At the mTASK level, CaSn2Se3 (P-3m1) shows a median photon energy of the optical transitions of 4.037 eV.